formula	space group	experiment	functional	bulk modulus [GPa]
hexagonal AuAlS2 (gold aluminum sulfide)	P63/mmc	-	SevenNet-0 (machine-learned potential)	60
Mn6GaCuN2	Fm-3m	-	PET-OMat-S (machine-learned potential)	131
α-quartz silica	P3121	bulk modulus 37 GPa (α-quartz)	non-SCC DFTB (tight binding)	25
rhombohedral NaCuTaNbO6	R3	-	SevenNet-l3i5 (machine-learned potential)	153